First-principles data

When CaPt$_{3}$O$_{6}$ (Cmmm) (temperature: 300) is calculated with Boltzmann equation in PET-MAD, on a structure that the potential relaxed and DFT didn't, the MLIP-BTE ⟨κ$_{lat}$⟩ at 300 K is 44.55 W/m·K, the highest principal lattice thermal conductivity at 300 K from the Peierls–Boltzmann equation with a machine-learned force field is 53.83 W/m·K, the lowest principal lattice thermal conductivity (LTC) at 300 K from a phonon BTE calculation with a machine learning potential (MLP) is 34.22 W/m·K, the ratio of κ$_{L}$ along the most conductive direction to that along the least conductive at 300 K (Boltzmann transport, ML interatomic potential) is 1.57, the mean lattice contribution to the thermal conductivity at 300 K with all elements monoisotopic (Boltzmann equation, machine-learnt potential) is 45.19 W/m·K and the average fractional linewidth Γ/ω at T = 300 K from the phonon BTE with an ML potential is 0.61 %.
When DyMgNi$_{4}$H$_{6}$ (F$\bar{4}$3m) is calculated with r2SCAN, the atomic volume is 8.6 A^3/atom.
We ran r2SCAN on Nb$_{6}$AlSn (Pm$\bar{3}$) (remark: the magnetic order is undecided) and found that its magnetization M is 0.17 μB per atom.
We ran r2SCANh on ZnBe$_{4}$(CN$_{2}$)$_{5}$ (I$\bar{4}$) and found that its total (electronic + ionic) dielectric constant is 6.6.
When La$_{3}$CrS$_{6}$ (Pnnm) is calculated with r2SCAN, the shear modulus G is 39 GPa and the modulus of elasticity in tension is 101 GPa.
When a (100)-oriented surface of trirutile Ta$_{2}$VO$_{6}$ is calculated with r2SCAN, the E$_{surf}$ is 1.42 J m-2.
We ran r2SCAN on delafossite copper scandium oxide (R$\bar{3}$m) and found that its avg. screening shift (O 1s) is 1.40 eV.
When HfIrAs (Pnma) is calculated with r2SCAN+rVV10, the atomic volume is 16.2 A^3/atom.
When Cs$_{3}$Rb$_{6}$Tl$_{3}$Re$_{12}$Te$_{29}$Se (R3) is calculated with r2SCAN+rVV10, the atomic volume is 35.9 A^3/atom.
We ran r2SCAN+rVV10 on Al$_{2}$BiSb (R3m) and found that its shear modulus G is 29 GPa and its modulus of elasticity in tension is 73 GPa.
When CdSc$_{2}$O$_{4}$ (Fd$\bar{3}$m) is calculated with r2SCAN, the magnetization M is 0.00 μB per atom.
Experiment gives NbO2 (I41/a) a band gap of 0.88 eV. We ran DD-RSH-CAM with spin-orbit coupling on distorted-rutile niobium dioxide (I4$_{1}$/a) and found that its calculated band gap is 1.54 eV.